atomic Ru adsorbed on Ru/Si-terminated CsCl-type RuSi(110) precovered with 4.1 F per nm², 0.97 nm² cell
functional: rev-vdW-DF2
remark: the surface itself rearranges
nearest surface Si distance from adsorbate Ru: 2.27 Å
nearest-neighbour distance from adsorbate Ru to surface Ru: 2.46 Å